Computed values

Task: estimate the HSE06 result for the β-PbO2(110) surface (P4_2/mnm) (7.1 Å film).
Answer: ionization potential 8.74 eV

Q: What does r²SCAN give for the Ba2YO3F(100) surface (P4/nmm) (4.3 Å film)?
A: The ionization potential is 3.99 eV.

Task: estimate the HISS+SOC result for the CuPbAsO4(010) surface (P-1) (11.4 Å film).
Answer: ionization potential 6.96 eV

Task: estimate the mBEEF result for a (010)-oriented film of CaZrO3 (about 10 Å thick (on the ordered crystal's own axes), with Sr for the outermost Ca).
Answer: ionization potential 2.73 eV